- CaTcIrSi2 (I-4m2): r2SCAN meta-GGA Drude plasma energy ħΩ_p 2.58 eV, root-mean-square Fermi velocity 3.86 ×10⁵ m/s, ρλ 30.3 ×10⁻¹⁶ Ω m², lowest plasma frequency ω_p 1.29 eV, maximum plasma frequency 3.03 eV, resistivity × MFP along the best axis 22.5 ×10⁻¹⁶ Ω m²
- CaCu5In (R-3m): r2SCAN meta-GGA imaginary dielectric function ε_2 (interband only) at 0.5 eV 129, imaginary dielectric function ε_2 (interband only) at 0.75 eV 78, imaginary dielectric function ε_2 (interband only) at 1 eV 49, imaginary dielectric function ε_2 (interband only) at 1.25 eV 30, imaginary dielectric function ε_2 (interband only) at 1.5 eV 22, imaginary dielectric function ε_2 (interband only) at 2 eV 10
- C9H11N3O2S (P-1): HSE06 hybrid DFT calculated E_g 2.80 eV
- Pa2Ru3Si (R-3m): HSE06 hybrid DFT calculated E_g 0.00 eV
- ZnGeSe2 (R3m, rhombohedral): r2SCAN+rVV10 m_e* 0.29 mₑ
- Pd6CuIn5 (Immm, orthorhombic): r2SCAN meta-GGA C11 207 GPa, C12 132 GPa, C13 79.5 GPa, C22 148 GPa, C23 128 GPa, C33 201 GPa
- LaFe2Ga8 (Pbam, orthorhombic): r2SCAN meta-GGA closest Fe–Ga contact distance 2.33 Å, Ga–Ga nearest-neighbor distance 2.65 Å, closest La–Ga contact distance 3.15 Å
- MgPdF6 (R-3, rhombohedral): GW (G₀W₀@r2SCAN) calculated E_g (direct) 5.71 eV, Z(VBM) 0.75, quasiparticle weight at the conduction band minimum 0.77, calculated E_g (with SOC) 5.70 eV, calculated spin-orbit-corrected direct band-gap energy 5.70 eV
- Sc2Po3 (C2/m, monoclinic): r2SCAN+rVV10 Drude plasma energy ħΩ_p 0.26 eV, root-mean-square Fermi velocity 2.35 ×10⁵ m/s, lowest plasma frequency ω_p 0.24 eV, maximum plasma frequency 0.28 eV
- LiFe2OF5 (Pc, monoclinic): r2SCAN+U closest Fe–O contact distance 1.81 Å, closest Fe–F contact distance 1.97 Å, closest Li–O contact distance 2.01 Å
- In2AlN3 (Cmc2_1, orthorhombic): r2SCAN shifted to the HSE06 gap zero-frequency electronic refractive index 2.35, high-frequency dielectric constant 5.54, refractive index at 589 nm 2.67, optical birefringence (λ → ∞) 0.008, birefringence at a wavelength of 589 nm 0.016, direct absorption onset at α = 1 μm⁻¹ 2.09 eV
- Y3RhIr2Zn2In (Amm2, orthorhombic): r2SCAN meta-GGA width of the hyperbolic frequency range 0.00 eV, mean imaginary part of the interband dielectric function from 800 to 2500 nm 46
- SrFe(PO4)2 (P-1, triclinic): HSE06 hybrid DFT magnitude of the largest Fe magnetic moment within atomic spheres 3.96 μB, magnitude of the largest O magnetic moment within atomic spheres 0.42 μB
- K3CaIr2O9 (P6_3/mmc, hexagonal): r2SCAN meta-GGA Ir-projected spin moment magnitude from a calculation with spin-orbit coupling 0.74 μB
- BaPt4Ga6 (P-6m2, hexagonal): r2SCAN meta-GGA D(E_F) with spin-orbit interaction 0.36 per eV per atom
- Li3Sr3La5O12 (Pm, monoclinic): r2SCAN meta-GGA ΔE_f -3.15 eV/atom